Simulation summary

With r2SCAN, we obtain for a (100)-oriented TaNb<sub>2</sub>Ru<sub>5</sub> surface (space group Pbam) (slab thickness = 10.8 Å) a calculated E<sub>g</sub> of 0.00 eV. With PBEsol, we obtain for a (001)-oriented YNi<sub>2</sub>Zn<sub>4</sub> surface (space group P4<sub>2</sub>/mnm) (slab thickness = 8.0 Å) a calculated E<sub>g</sub> of 0.00 eV. Calculations on Ni3AgAl4 (space group Im-3m) with GAM yield a calculated E<sub>g</sub> of 0.00 eV. With HSE06, we obtain for ordered InP<sub>0.8</sub>Sb<sub>0.2</sub> (space group Imm2) a calculated E<sub>g</sub> of 0.63 eV. With r2SCAN, we obtain for a (110)-oriented ScPdCuSn surface (space group F-43m) (slab thickness = 9.1 Å) a calculated E<sub>g</sub> of 0.00 eV. With HSE06, we obtain for a (110)-oriented Pd<sub>2</sub>AuZn surface (space group Fm-3m) (slab thickness = 4.4 Å) a calculated E<sub>g</sub> of 0.00 eV. Calculations on a (100)-oriented BaIrRhP<sub>2</sub> surface (space group I-4m2) (slab thickness = 5.9 Å) with BLYP yield a calculated E<sub>g</sub> of 0.00 eV. Calculations on the (110) surface of VCu2 (space group I4/mmm) (8.8 Å film) with HSE06 yield a calculated E<sub>g</sub> of 0.00 eV.